Calculated properties

Formula & Space group & System & Theory & Workfunction [eV] \\
\hline
Hf₆NO & R3̄ & (101̄0) facet, thickness t = 8.0 Å & GGA-PBEsol & 3.29 \\
ZrTa₅Mo₆ & Immm & (0 0 1) facet, thickness t = 20.4 Å & BLYP & 3.84 \\